DFT results

When a (010)-oriented GeSe<sub>2</sub> surface in Fdd2 (16.1 Å thick) is calculated with PW91, the calculated bandgap energy is 1.0 eV. When bulk GeSe2 (amorphous) is measured, the optical gap is 2.2 eV (optical absorption).